Computed values

DFT (r2SCAN) predicts that V₄Cr₃Al (space group P4/mmm) has a mean interband ε″ (800–2500 nm) of 36.
DFT (r2SCAN) gives CrSi (space group P4/nmm) a mean interband ε″ (800–2500 nm) of 37.
DFT (r2SCAN) gives LaMoN₃ (space group P4mm) a mean interband ε″ (800–2500 nm) of 4.7.
DFT (r2SCAN) predicts that Ca2GaAl7 (space group P4mm) has a mean interband ε″ (800–2500 nm) of 21.
DFT (r2SCAN) predicts that Ca₂NbPt₃Si₄ (space group P-4m2) has a mean interband ε″ (800–2500 nm) of 32.
DFT (r2SCAN) predicts that ErPd₂Si (space group Pnma) has a mean interband ε″ (800–2500 nm) of 31.
DFT (r2SCAN) gives Ca₃IrIn₃Ge₂ (space group P-62m) a mean interband ε″ (800–2500 nm) of 17.
DFT (r2SCAN) predicts that La₂Ir₃Si₅ (space group Ibam) has a mean interband ε″ (800–2500 nm) of 31.
DFT (r2SCAN) gives Zr₃Rh₂IrAl₃ (space group P-62m) a mean interband ε″ (800–2500 nm) of 31.
DFT (r2SCAN) predicts that La₂Ge₂Si (space group C2/m) has a mean interband ε″ (800–2500 nm) of 31.
DFT (r2SCAN) gives MoPt₂GeSi₂ (space group Pmc2₁) a mean interband ε″ (800–2500 nm) of 11.
DFT (r2SCAN) predicts that Ti₂CrIr₂AgAl₂ (space group P-4m2) has a mean interband ε″ (800–2500 nm) of 24.